First-principles data

Formula	Space group	Method	Result
C12H20Si2	C2221	r2SCAN+rVV10	bulk modulus 10 GPa
Pd9SbSc2	P4/mmm	r²SCAN	volume 15.8 Å³/atom
Hf5Ir3Y2	Cmc21	r²SCAN	states at Fermi level with spin-orbit coupling 0.79 per eV per atom; cohesive energy with spin-orbit coupling 6.47 eV/atom
Ru2Rh6Pt	C2/m	r²SCAN	states at the Fermi level per eV per atom of its element (Ru 4d) 1.14; states at the Fermi level per eV per atom of its element (Rh 4d) 1.02; states at the Fermi level per eV per atom of its element (Pt 5d) 0.72
Ba2GaO6Ru	Fm-3m	r²SCAN	bulk over shear modulus 1.82; longitudinal sound speed 6.41 km/s; transverse sound speed 3.61 km/s; mean sound speed 4.01 km/s; Debye temperature 512 K; minimum lattice thermal conductivity 1.4 W/(m K)
ZnC	P-3m1	r2SCAN+rVV10	interband ε2 (0.5 eV) 13; interband ε2 (0.75 eV) 18; interband ε2 (1 eV) 7.6; interband ε2 (1.25 eV) 5.9; interband ε2 (1.5 eV) 4.9; interband ε2 (2 eV) 6.0
Ba6In5Zn	Cmmm	r²SCAN	mean Bader basin volume (Ba) 31.4 Å³; mean Bader basin volume (Zn) 38.3 Å³; mean Bader basin volume (In) 46.1 Å³
CoPdTa	Cmcm	r²SCAN	net moment 0.00 μB/atom
Ag2AlLa8	C2/m	r²SCAN	mean Bader basin volume (La) 31.3 Å³; mean Bader basin volume (Ag) 32.3 Å³; mean Bader basin volume (Al) 38.5 Å³
EuO8RbS2	C2/c	HSE06	calculated least direct gap 2.92 eV
BiFe2O6Sn	P1	r2SCAN+U	electron density of states mass 0.74 m_e; effective density of conduction states at 300 K 1.6e+19 per cm³; distance to the next conduction band of its spin 0.49 eV; distance to the conduction bottom of the other spin 1.03 eV; hole mass 12 m_e; hole density of states mass 8.2 m_e
Ba2HfTiS6	Fm-3m	r²SCAN	distance to the next valence band 0.00 eV